Relaxed structures from a DFT study of these cases:
- an O vacancy with added H near the interface of SiO2 on the polar faces of 4H-SiC
- an O vacancy near the interface of SiO2 on the polar faces of 4H-SiC

They can include metastable forms and reference structures, such as a clean host or a free molecule. Learned potentials proposed many of the starting structures, and made any amorphous part.

A periodic cell (C91H9O62Si120, charge +3), relaxed in r2SCAN:
282
Lattice="11.0972 0 0 -0.4268 11.089 0 -0.8096 0.6209 25.9901" pbc="T T T"
C 4.051 4.639 0.491
C 4.926 1.64 0.646
C 3.166 7.631 0.617
C 7.955 1.044 0.734
C 0.967 5.306 0.721
C 6.153 6.866 0.689
C 8.272 9.032 0.695
C 10.844 0.119 0.758
C 1.88 2.388 0.756
C 10.007 3.058 0.781
C 7.029 3.896 0.77
C 9.18 6.073 0.809
C 0.18 8.296 0.797
C 5.299 9.822 0.78
C 2.312 10.567 0.751
Si 3.62 2.905 1.224
Si 2.749 5.859 1.157
Si 6.592 2.182 1.339
Si 5.732 5.135 1.278
Si 7.849 7.326 1.34
Si 4.874 8.089 1.32
Si 1.893 8.825 1.33
Si 7.03 10.326 1.262
Si 1.454 0.668 1.369
Si 0.6 3.585 1.374
Si 8.733 4.324 1.382
Si -0.228 6.592 1.425
Si 9.979 9.506 1.367
Si 4.029 11.048 1.352
Si 9.628 1.371 1.488
C 2.751 5.851 3.125
C 6.595 2.16 3.235
C 3.619 2.908 3.161
C 5.729 5.119 3.19
C 7.876 7.326 3.232
C 4.88 8.078 3.214
C 1.906 8.812 3.227
C 7.035 10.319 3.193
C 4.036 11.044 3.238
C 1.468 0.677 3.256
C 9.602 1.398 3.331
C 0.617 3.618 3.261
C 8.735 4.365 3.264
C -0.221 6.579 3.287
C 9.999 9.529 3.257
Si 6.172 0.439 3.85
Si 3.185 1.187 3.841
Si 5.311 3.396 3.83
Si 2.339 4.134 3.81
Si 7.438 5.602 3.844
Si 4.45 6.347 3.811
Si 1.497 7.08 3.84
Si 6.594 8.578 3.825
Si 0.211 1.904 3.91
Si 8.299 2.642 3.882
Si 10.445 4.852 3.883
Si 9.582 7.812 3.876
Si 3.608 9.315 3.85
Si 0.621 10.034 3.865
Si 8.728 10.761 3.889
C 5.319 3.392 5.746
C 2.344 4.134 5.739
C 4.462 6.351 5.733
C 6.599 8.574 5.741
C 6.176 0.433 5.758
C 3.19 1.183 5.755
C 0.206 1.908 5.798
C 8.303 2.645 5.78
C 10.446 4.86 5.778
C 7.448 5.605 5.754
C 1.494 7.084 5.752
C 9.59 7.817 5.772
C 3.613 9.315 5.757
C 0.628 10.04 5.77
C 8.731 10.77 5.785
Si 1.49 0.677 6.385
Si 9.588 1.412 6.383
Si 6.592 2.155 6.373
Si 3.618 2.902 6.367
Si 0.641 3.637 6.377
Si 8.734 4.373 6.368
Si 5.738 5.118 6.354
Si 2.767 5.855 6.365
Si -0.216 6.589 6.366
Si 7.875 7.336 6.356
Si 4.89 8.079 6.353
Si 1.913 8.81 6.374
Si 10.019 9.544 6.38
Si 7.021 10.291 6.379
Si 4.043 11.038 6.373
C 1.495 0.681 8.29
C 9.591 1.416 8.282
C 6.594 2.154 8.286
C 3.623 2.897 8.282
C 0.644 3.638 8.284
C 8.742 4.373 8.273
C 5.743 5.119 8.269
C 2.767 5.857 8.278
C -0.213 6.593 8.27
C 7.881 7.341 8.263
C 4.894 8.083 8.265
C 1.917 8.813 8.283
C 10.025 9.551 8.28
C 7.023 10.297 8.287
C 4.046 11.038 8.288
Si 7.885 0.931 8.902
Si 4.891 1.666 8.926
Si 1.925 2.408 8.905
Si 10.035 3.135 8.874
Si 7.025 3.88 8.861
Si 4.034 4.619 8.89
Si 1.065 5.362 8.898
Si 9.17 6.109 8.85
Si 6.167 6.854 8.864
Si 3.197 7.582 8.9
Si 0.21 8.317 8.889
Si 8.311 9.072 8.877
Si 5.317 9.803 8.909
Si 2.348 10.538 8.908
Si -0.643 11.279 8.89
C 7.893 0.939 10.826
C 1.933 2.413 10.823
C 10.046 3.129 10.8
C 7.032 3.882 10.775
C 4.027 4.619 10.815
C 1.065 5.358 10.823
C 9.167 6.107 10.762
C 6.168 6.859 10.778
C 3.202 7.586 10.822
C 0.21 8.311 10.797
C 8.315 9.087 10.789
C 5.321 9.808 10.835
C 2.353 10.542 10.818
C -0.637 11.283 10.793
C 4.895 1.669 10.882
Si 8.761 4.364 11.264
Si 5.736 5.122 11.316
Si 7.885 7.364 11.313
Si 1.5 0.685 11.408
Si 9.613 1.403 11.419
Si 6.615 2.166 11.434
Si 0.656 3.627 11.424
Si 2.77 5.871 11.445
Si -0.223 6.586 11.39
Si 1.916 8.821 11.418
Si 10.038 9.559 11.387
Si 7.024 10.306 11.434
Si 3.616 2.911 11.496
Si 4.898 8.092 11.454
Si 4.043 11.019 11.5
C 8.681 4.435 13.2
C 5.723 5.128 13.231
C 1.505 0.692 13.274
C -0.253 6.564 13.319
C 7.887 7.39 13.252
C 1.896 8.826 13.3
C 10.04 9.557 13.268
C 7.03 10.321 13.336
C 9.631 1.411 13.381
C 6.626 2.191 13.38
C 0.639 3.608 13.355
Si 7.4 5.692 13.444
C 2.775 5.888 13.367
C 4.913 8.093 13.411
C 3.617 2.942 13.493
C 4.05 11.012 13.472
Si 8.363 2.66 13.845
Si 10.453 4.826 13.829
Si 4.501 6.364 13.933
Si 1.453 7.123 13.922
Si 9.615 7.838 13.856
Si 0.64 10.065 13.898
Si 8.753 10.752 13.927
Si 6.2 0.456 14.019
Si 3.177 1.169 14.008
Si 0.258 1.87 13.988
Si 5.371 3.436 13.967
Si 2.289 4.214 14.046
Si 6.625 8.607 13.971
Si 3.558 9.248 14.062
C 9.064 4.094 14.848
H 1.267 7.187 15.365
H 8.477 4.701 15.545
O 9.499 7.918 15.482
O 0.672 10.23 15.542
O 6.327 0.623 15.638
O 2.939 1.067 15.637
O 5.652 3.704 15.583
O 1.943 4.504 15.644
O 4.791 6.185 15.553
O 6.975 8.59 15.594
O 8.759 10.517 15.565
O 0.398 1.669 15.651
O 3.327 8.936 15.667
Si 8.477 9.012 16.141
Si 1.509 0.562 16.252
Si 5.149 4.934 16.521
H 10.191 1.741 16.91
Si 2.352 5.125 17.103
O 2.429 6.739 17.108
Si 3.062 8.243 17.133
Si 6.381 0.812 17.244
O 3.846 4.543 17.366
O 5.063 1.645 17.715
O 6.236 5.223 17.7
O 8.74 8.946 17.704
O 9.774 1.596 17.774
H 7.514 4.129 17.757
O 4.534 8.154 17.786
O 1.163 11.509 17.847
O 6.047 10.399 17.868
O 2.074 9.118 18.058
Si 8.285 1.903 18.24
O 8.28 3.751 18.273
O 1.465 4.536 18.31
O 8.86 6.41 18.596
Si 5.549 9.054 18.653
Si 8.37 7.948 18.921
O 6.762 8.051 19.037
Si 1.44 10.318 18.955
Si 4.559 2.233 19.155
O 2.989 2.564 19.192
Si 5.774 5.091 19.341
Si 8.595 5.06 19.441
O 5.393 3.55 19.543
Si 1.871 3.64 19.627
O 0.019 9.983 19.626
H 4.752 6.053 19.719
O 8.084 1.471 19.763
O 4.811 9.525 19.986
O 4.97 1.113 20.219
O 0.557 2.853 20.151
O 7.17 5.259 20.155
O 2.468 10.667 20.17
O 9.096 8.433 20.251
O 9.758 4.593 20.383
Si 4.02 10.745 20.678
O 2.406 4.601 20.837
Si 10.067 9.612 20.803
Si -0.51 3.451 21.225
O 9.126 10.867 21.201
Si 8.611 1.088 21.266
O 9.538 2.345 21.702
O 1.029 6.67 21.717
Si 1.618 5.214 22.138
O -0.239 9.005 22.067
O 7.294 0.9 22.18
O 4.471 10.674 22.22
O 0.344 4.194 22.388
Si 0.2 7.613 22.753
Si 5.583 11.505 23.081
O 9.968 6.771 23.184
O 2.491 5.445 23.476
O 5.203 1.565 23.833
O 1.165 7.894 24.02
O 8.819 4.465 24.092
O 4.125 3.704 24.221
O 9.756 2.045 24.308
O 5.044 6.005 24.283
O 3.94 8.212 24.258
O 6.681 8.239 24.271
O 2.363 10.123 24.318
O 8.692 10.394 24.317
O 6.14 10.634 24.299
O -0.014 11.249 24.323
O 2.608 1.597 24.363
Si 9.583 5.876 24.472
Si 3.657 5.173 24.588
Si 4.063 2.212 24.753
Si 5.314 7.519 24.808
Si 2.442 8.571 24.756
Si 7.312 9.667 24.83
Si 1.486 11.33 24.896
Si 9.621 11.638 24.883
Si 8.787 3.129 25.044
O 7.44 2.139 25.324
O -0.097 5.666 25.28
O 8.552 6.775 25.351
H 0.989 3.021 25.65
H 6.251 4.503 25.665
H -0.651 8.87 25.691
H 4.458 10.453 25.677

A periodic cell (C91H9O62Si120, charge +3), relaxed in r2SCAN:
282
Lattice="11.0972 0 0 -0.4268 11.089 0 -0.8096 0.6209 25.9901" pbc="T T T"
C 4.051 4.642 0.496
C 3.168 7.635 0.619
C 7.957 1.047 0.737
C 4.926 1.645 0.653
C 0.968 5.31 0.724
C 6.154 6.869 0.692
C 8.271 9.036 0.694
C 10.845 0.123 0.758
C 1.882 2.392 0.759
C 10.009 3.061 0.783
C 7.03 3.899 0.772
C 9.181 6.077 0.813
C 0.181 8.299 0.799
C 5.301 9.826 0.783
C 2.314 10.57 0.753
Si 3.621 2.909 1.229
Si 2.75 5.863 1.159
Si 6.594 2.185 1.341
Si 5.734 5.138 1.279
Si 7.85 7.329 1.341
Si 4.876 8.093 1.322
Si 1.894 8.828 1.331
Si 7.031 10.33 1.265
Si 1.455 0.671 1.369
Si 0.601 3.589 1.376
Si 8.735 4.327 1.384
Si -0.227 6.595 1.428
Si 9.979 9.51 1.365
Si 4.03 11.052 1.355
Si 9.63 1.375 1.49
C 2.753 5.855 3.128
C 6.598 2.164 3.238
C 3.621 2.911 3.166
C 5.731 5.122 3.193
C 7.878 7.33 3.234
C 4.882 8.082 3.217
C 1.908 8.816 3.229
C 7.037 10.322 3.196
C 4.038 11.047 3.242
C 1.47 0.68 3.258
C 9.604 1.401 3.333
C 0.62 3.621 3.264
C 8.738 4.368 3.267
C -0.219 6.583 3.29
C 10.001 9.533 3.258
Si 3.187 1.19 3.844
Si 5.314 3.399 3.832
Si 2.341 4.138 3.813
Si 7.441 5.606 3.846
Si 4.453 6.351 3.813
Si 1.499 7.084 3.842
Si 6.597 8.581 3.828
Si 6.175 0.443 3.852
Si 0.213 1.908 3.913
Si 8.302 2.645 3.885
Si 10.448 4.856 3.885
Si 9.585 7.816 3.877
Si 3.61 9.318 3.852
Si 0.623 10.038 3.866
Si 8.731 10.765 3.891
C 5.322 3.396 5.749
C 2.347 4.138 5.742
C 4.465 6.355 5.736
C 6.602 8.578 5.744
C 6.18 0.437 5.762
C 3.193 1.186 5.758
C 0.209 1.911 5.801
C 8.306 2.648 5.783
C 10.449 4.863 5.781
C 7.452 5.609 5.757
C 1.498 7.088 5.754
C 9.593 7.822 5.775
C 3.617 9.319 5.76
C 0.631 10.044 5.772
C 8.734 10.774 5.788
Si 1.494 0.681 6.388
Si 9.591 1.415 6.386
Si 6.595 2.159 6.376
Si 3.621 2.905 6.369
Si 0.644 3.64 6.38
Si 8.737 4.377 6.37
Si 5.742 5.122 6.356
Si 2.77 5.859 6.367
Si -0.212 6.593 6.367
Si 7.879 7.34 6.359
Si 4.894 8.083 6.355
Si 1.917 8.815 6.375
Si 10.023 9.548 6.383
Si 7.025 10.295 6.382
Si 4.046 11.042 6.376
C 1.499 0.685 8.294
C 9.596 1.419 8.287
C 6.599 2.158 8.291
C 3.628 2.901 8.286
C 0.648 3.641 8.287
C 8.746 4.377 8.277
C 5.747 5.123 8.272
C 2.771 5.861 8.28
C -0.209 6.597 8.271
C 7.885 7.345 8.266
C 4.898 8.087 8.267
C 1.921 8.817 8.285
C 10.03 9.556 8.285
C 7.027 10.301 8.29
C 4.051 11.042 8.292
Si 7.889 0.935 8.907
Si 4.896 1.67 8.929
Si 1.929 2.412 8.908
Si 10.038 3.139 8.878
Si 7.03 3.884 8.865
Si 4.038 4.623 8.891
Si 1.068 5.366 8.898
Si 9.175 6.113 8.853
Si 6.172 6.858 8.867
Si 3.201 7.587 8.9
Si 0.215 8.321 8.891
Si 8.316 9.076 8.88
Si 5.321 9.808 8.911
Si 2.352 10.542 8.91
Si -0.638 11.283 8.895
C 7.899 0.943 10.833
C 1.94 2.417 10.827
C 10.048 3.132 10.805
C 7.037 3.886 10.78
C 4.033 4.624 10.818
C 1.068 5.362 10.82
C 9.172 6.111 10.765
C 6.173 6.864 10.78
C 3.207 7.591 10.822
C 0.215 8.314 10.8
C 8.321 9.091 10.793
C 5.326 9.813 10.837
C 2.359 10.546 10.822
C -0.628 11.288 10.803
C 4.901 1.675 10.888
Si 8.764 4.368 11.272
Si 5.742 5.127 11.319
Si 7.89 7.367 11.317
Si 1.51 0.692 11.414
Si 9.619 1.407 11.428
Si 6.622 2.171 11.442
Si 0.658 3.632 11.422
Si 2.772 5.876 11.439
Si -0.219 6.589 11.391
Si 1.921 8.824 11.418
Si 10.046 9.562 11.391
Si 7.03 10.309 11.437
Si 3.622 2.918 11.498
Si 4.903 8.097 11.453
Si 4.048 11.024 11.501
C 8.684 4.438 13.21
C 5.73 5.135 13.232
C 1.522 0.7 13.292
C 0.64 3.613 13.347
C -0.247 6.565 13.32
C 7.893 7.393 13.252
C 1.902 8.831 13.302
C 10.05 9.559 13.272
C 7.035 10.322 13.341
C 9.64 1.409 13.392
C 6.636 2.194 13.393
C 2.775 5.894 13.355
C 4.916 8.098 13.407
C 3.624 2.952 13.505
Si 7.408 5.695 13.457
C 4.055 11.017 13.479
Si 10.455 4.829 13.838
Si 8.376 2.664 13.861
Si 4.497 6.368 13.921
Si 1.456 7.126 13.92
Si 9.621 7.837 13.858
Si 0.648 10.068 13.899
Si 8.761 10.747 13.935
Si 6.21 0.456 14.015
Si 3.194 1.18 14.008
Si 0.266 1.883 13.99
Si 5.383 3.449 13.978
Si 2.283 4.226 14.039
Si 6.629 8.605 13.974
Si 3.564 9.248 14.063
C 9.077 4.091 14.866
H 1.279 7.195 15.364
O 4.754 6.19 15.536
O 9.505 7.903 15.481
O 0.694 10.249 15.545
O 6.293 0.612 15.646
O 5.655 3.714 15.593
O 1.897 4.527 15.625
H 8.487 4.667 15.587
O 6.972 8.578 15.595
O 8.759 10.487 15.563
O 2.987 1.089 15.687
O 0.446 1.706 15.652
O 3.335 8.951 15.672
Si 8.477 8.987 16.15
Si 1.5 0.575 16.261
Si 5.151 4.964 16.523
H 4.154 1.443 16.869
H 10.128 1.859 16.967
Si 2.347 5.126 17.082
O 2.443 6.737 17.108
Si 3.071 8.242 17.134
Si 6.451 0.787 17.247
O 3.821 4.48 17.296
O 9.572 1.404 17.61
O 4.85 1.527 17.591
O 6.165 5.383 17.687
O 8.728 8.91 17.71
O 4.536 8.15 17.791
O 1.618 0.435 17.853
O 6.017 10.391 17.887
O 2.078 9.123 18.052
Si 8.258 2.031 18.297
O 1.459 4.55 18.295
O 8.409 3.666 18.354
O 8.846 6.369 18.577
Si 5.558 9.024 18.675
Si 8.377 7.89 18.925
Si 1.435 10.31 18.957
Si 4.49 2.239 19.141
O 6.768 8.038 19.066
O 2.941 2.572 19.215
O 5.453 3.475 19.324
Si 5.805 5.066 19.281
Si 8.585 4.961 19.365
Si 1.818 3.674 19.631
O 0.015 9.991 19.622
O 8.058 1.372 19.748
H 4.719 5.89 19.795
O 4.807 9.49 20.006
O 5.006 1.067 20.074
O 0.496 2.897 20.124
O 7.169 5.199 20.125
O 9.11 8.417 20.242
O 2.472 10.679 20.16
O 9.735 4.691 20.442
Si 4.027 10.735 20.652
O 2.386 4.601 20.843
Si 10.059 9.605 20.8
Si -0.566 3.505 21.218
O 9.133 10.86 21.227
Si 8.607 1.079 21.251
O 9.504 2.362 21.668
O 1.029 6.668 21.726
O -0.227 9.007 22.058
O 7.296 0.909 22.188
Si 1.599 5.208 22.152
O 4.456 10.75 22.193
O 0.332 4.184 22.397
Si 0.2 7.618 22.753
Si 5.59 11.524 23.085
O 9.967 6.784 23.193
O 2.481 5.437 23.485
O 5.215 1.573 23.857
O 1.167 7.9 24.022
O 8.82 4.47 24.097
O 4.124 3.706 24.226
O 9.76 2.049 24.303
O 5.038 6.008 24.286
O 3.943 8.22 24.258
O 6.685 8.234 24.275
O 2.368 10.128 24.32
O 8.687 10.401 24.319
O 6.127 10.617 24.285
O -0.013 11.248 24.326
O 2.612 1.6 24.366
Si 9.584 5.881 24.474
Si 3.652 5.174 24.592
Si 4.063 2.216 24.763
Si 5.314 7.521 24.809
Si 2.444 8.575 24.756
Si 7.31 9.667 24.827
Si 1.487 11.332 24.898
Si 9.621 11.643 24.88
Si 8.792 3.131 25.043
O 7.449 2.135 25.327
O -0.096 5.668 25.284
O 8.554 6.779 25.357
H 0.992 3.026 25.654
H 6.253 4.506 25.667
H -0.649 8.872 25.693
H 4.459 10.457 25.68

A periodic cell (C91H9O62Si120, charge +3), relaxed in r2SCAN:
282
Lattice="11.0972 0 0 -0.4268 11.089 0 -0.8096 0.6209 25.9901" pbc="T T T"
C 4.044 4.639 0.496
C 3.161 7.63 0.616
C 7.947 1.041 0.734
C 4.914 1.643 0.654
C 0.96 5.305 0.719
C 6.147 6.865 0.689
C 8.268 9.028 0.696
C 2.304 10.565 0.749
C 10.836 0.12 0.751
C 1.874 2.388 0.755
C 10.002 3.053 0.774
C 7.022 3.894 0.767
C 9.174 6.069 0.809
C 0.173 8.294 0.795
C 5.291 9.821 0.784
Si 3.611 2.907 1.232
Si 2.742 5.859 1.158
Si 6.585 2.181 1.339
Si 5.727 5.133 1.279
Si 7.843 7.321 1.342
Si 4.868 8.088 1.323
Si 1.887 8.823 1.33
Si 7.023 10.324 1.265
Si 1.448 0.668 1.367
Si 0.594 3.584 1.373
Si 8.727 4.321 1.38
Si -0.235 6.59 1.424
Si 9.974 9.504 1.366
Si 4.02 11.047 1.356
Si 9.62 1.37 1.488
C 2.745 5.851 3.124
C 6.59 2.159 3.233
C 3.613 2.908 3.163
C 5.724 5.118 3.189
C 7.871 7.324 3.231
C 4.874 8.077 3.214
C 1.901 8.812 3.225
C 7.03 10.317 3.192
C 4.029 11.043 3.239
C 1.462 0.676 3.253
C 9.596 1.397 3.328
C 0.612 3.617 3.259
C 8.73 4.363 3.26
C -0.226 6.578 3.284
C 9.995 9.53 3.254
Si 3.179 1.187 3.842
Si 5.306 3.395 3.831
Si 2.333 4.134 3.811
Si 7.434 5.6 3.844
Si 4.445 6.346 3.812
Si 1.491 7.08 3.84
Si 6.589 8.576 3.826
Si 6.167 0.438 3.85
Si 0.205 1.904 3.91
Si 8.294 2.641 3.882
Si 10.44 4.852 3.882
Si 9.578 7.811 3.875
Si 3.603 9.314 3.851
Si 0.616 10.034 3.864
Si 8.723 10.761 3.889
C 5.315 3.392 5.744
C 2.339 4.135 5.737
C 4.457 6.351 5.731
C 1.49 7.084 5.749
C 6.595 8.574 5.739
C 6.172 0.433 5.756
C 3.185 1.183 5.753
C 0.202 1.908 5.796
C 8.299 2.645 5.777
C 10.442 4.86 5.775
C 7.444 5.605 5.752
C 9.586 7.818 5.769
C 3.609 9.315 5.755
C 0.624 10.041 5.767
C 8.728 10.771 5.782
Si 1.486 0.678 6.385
Si 9.584 1.413 6.382
Si 6.588 2.156 6.373
Si 3.613 2.902 6.366
Si 0.636 3.637 6.377
Si 8.73 4.373 6.367
Si 5.734 5.118 6.353
Si 2.762 5.855 6.364
Si -0.22 6.589 6.365
Si 7.872 7.336 6.355
Si 4.886 8.079 6.352
Si 1.909 8.811 6.373
Si 10.016 9.544 6.38
Si 7.017 10.291 6.378
Si 4.038 11.039 6.373
C 1.492 0.682 8.288
C 9.589 1.417 8.28
C 6.592 2.155 8.283
C 3.62 2.898 8.279
C 0.641 3.639 8.282
C 8.739 4.374 8.27
C 5.74 5.12 8.265
C 2.764 5.858 8.275
C -0.216 6.594 8.267
C 7.878 7.342 8.259
C 4.891 8.084 8.261
C 1.914 8.814 8.279
C 10.023 9.552 8.277
C 7.02 10.298 8.283
C 4.043 11.039 8.285
Si 9.168 6.11 8.85
Si 7.882 0.933 8.9
Si 4.889 1.668 8.925
Si 1.922 2.409 8.905
Si 10.032 3.137 8.875
Si 7.023 3.881 8.86
Si 4.031 4.62 8.888
Si 1.062 5.363 8.896
Si 6.165 6.856 8.862
Si 3.194 7.584 8.897
Si 0.208 8.318 8.887
Si 8.309 9.072 8.874
Si 5.314 9.805 8.905
Si 2.345 10.54 8.907
Si -0.646 11.28 8.888
C 7.892 0.942 10.822
C 1.932 2.416 10.822
C 10.043 3.131 10.799
C 7.031 3.885 10.77
C 4.026 4.622 10.81
C 1.063 5.359 10.818
C 9.166 6.109 10.759
C 6.167 6.862 10.771
C 3.201 7.589 10.817
C 0.209 8.312 10.794
C 8.315 9.088 10.783
C 5.32 9.811 10.828
C 2.351 10.544 10.815
C -0.638 11.285 10.789
C 4.894 1.673 10.877
Si 8.758 4.366 11.268
Si 5.735 5.125 11.312
Si 7.883 7.365 11.311
Si 1.497 0.689 11.407
Si 9.611 1.406 11.419
Si 6.614 2.17 11.431
Si 0.654 3.628 11.425
Si 2.767 5.873 11.438
Si -0.224 6.587 11.389
Si 4.898 8.096 11.447
Si 1.915 8.823 11.415
Si 10.038 9.561 11.382
Si 7.024 10.307 11.427
Si 3.616 2.916 11.495
Si 4.042 11.022 11.494
C 8.678 4.438 13.202
C 5.723 5.134 13.221
C 7.886 7.392 13.246
C 1.503 0.696 13.273
C -0.252 6.564 13.317
C 1.897 8.829 13.297
C 10.041 9.56 13.26
C 7.032 10.322 13.326
C 9.63 1.412 13.377
C 6.628 2.195 13.374
C 0.637 3.61 13.356
Si 7.4 5.694 13.448
C 2.772 5.892 13.354
C 4.913 8.098 13.4
C 3.62 2.949 13.493
C 4.051 11.017 13.463
Si 8.365 2.662 13.848
Si 10.449 4.827 13.835
Si 9.616 7.839 13.846
Si 4.497 6.368 13.919
Si 1.454 7.125 13.919
Si 0.64 10.066 13.893
Si 8.755 10.754 13.921
Si 6.205 0.458 13.999
Si 3.178 1.174 13.999
Si 0.253 1.875 13.997
Si 5.377 3.445 13.97
Si 2.287 4.22 14.042
Si 6.626 8.609 13.965
Si 3.561 9.252 14.054
C 9.065 4.089 14.855
H 1.28 7.188 15.365
O 4.771 6.194 15.533
O 9.503 7.916 15.468
O 0.675 10.23 15.537
O 6.35 0.613 15.619
O 2.941 1.068 15.627
O 5.685 3.727 15.575
O 1.934 4.526 15.636
H 8.473 4.668 15.572
O 6.977 8.594 15.587
O 8.763 10.514 15.556
O 0.393 1.673 15.659
O 3.342 8.944 15.662
Si 8.484 9.01 16.131
Si 1.507 0.57 16.231
Si 5.183 4.964 16.514
Si 2.389 5.128 17.089
O 2.469 6.744 17.121
Si 3.09 8.254 17.129
Si 6.362 0.82 17.216
O 3.866 4.503 17.319
H 10.228 1.578 17.379
O 4.969 1.561 17.646
O 6.212 5.379 17.674
O 8.763 8.927 17.689
O 1.58 0.445 17.832
O 4.558 8.189 17.792
O 6.088 10.422 17.876
O 9.603 1.274 18.049
O 2.102 9.141 18.052
Si 8.197 2.023 18.262
O 1.516 4.537 18.308
O 8.422 3.636 18.368
O 8.884 6.369 18.532
Si 5.606 9.056 18.646
Si 8.412 7.893 18.884
Si 1.484 10.354 18.932
O 6.806 8.051 19.037
Si 4.577 2.244 19.07
O 3.026 2.561 19.265
Si 8.62 4.973 19.336
Si 5.843 5.091 19.274
O 5.497 3.51 19.383
Si 1.899 3.661 19.637
O 0.099 10.018 19.672
H 4.775 5.946 19.777
O 7.79 1.422 19.87
H 6.795 1.33 20.038
O 4.898 9.542 20.002
O 5.156 1.134 20.137
O 0.567 2.883 20.125
O 7.22 5.23 20.109
O 2.569 10.771 20.088
O 9.164 8.41 20.199
O 9.789 4.69 20.391
Si 4.099 10.78 20.635
Si 10.095 9.596 20.777
O 2.416 4.618 20.855
O 9.115 10.857 21.145
Si -0.51 3.516 21.172
Si 8.634 1.064 21.354
O 9.525 2.368 21.583
O 1.023 6.68 21.726
Si 1.61 5.224 22.147
O -0.258 9.015 22.08
O 4.481 10.755 22.192
O 7.322 0.907 22.265
O 0.343 4.19 22.381
Si 0.187 7.618 22.758
Si 5.574 11.515 23.135
O 9.957 6.775 23.188
O 2.472 5.457 23.491
O 5.203 1.575 23.876
O 1.152 7.904 24.026
O 8.817 4.457 24.086
O 4.099 3.704 24.217
O 9.732 2.029 24.271
O 5.032 6.001 24.286
O 3.936 8.214 24.255
O 6.678 8.227 24.269
O 2.362 10.125 24.315
O 8.671 10.396 24.306
O 6.112 10.604 24.32
O -0.025 11.243 24.321
O 2.598 1.594 24.363
Si 9.575 5.872 24.47
Si 3.643 5.175 24.595
Si 4.04 2.221 24.772
Si 5.306 7.514 24.808
Si 2.436 8.572 24.756
Si 7.307 9.65 24.837
Si 1.477 11.325 24.896
Si 9.61 11.634 24.88
Si 8.784 3.122 25.037
O 7.442 2.126 25.322
O -0.104 5.663 25.278
O 8.542 6.768 25.35
H 0.987 3.024 25.649
H 6.244 4.502 25.662
H -0.655 8.867 25.689
H 4.444 10.45 25.682
